Formula & Case & Functional & Remark & Result \\
\hline
clean RuAl(110) slab & O atom (bonded to C, and to Al of the surface) of intact adsorbed COS, coverage 1.00 per nm² & PBEsol ΔSCF on r²SCAN+rVV10 geometries & not checked against measurements; at best metastable, as a reacted form is lower & core-level O 1s binding-energy shift (relative to O bonded to C in gaseous COS, after adding the adsorbate-free surface's work function) -5.09 eV \\
hydroxylated m-ZrO2(-111) slab with 4.5 bridge-bonded OH per nm² of surface & O atom (in C6H17N2OZr; bonded to H and Zr, and to Zr of the surface) of the adsorbed product of the step O-Zr(NEtMe)3* + H2O → O-Zr(NEtMe)2(OH)* + HNEtMe (earlier: Zr(NEtMe)4 binds at O-H and loses NEtMe as HNEtMe), coverage 0.75 per nm² & HSE06 ΔSCF on r²SCAN+rVV10 geometries & not checked against measurements; the product may have lower forms & core-level O 1s binding-energy shift (relative to O bonded to 2 H in gaseous H2O) -3.36 eV \\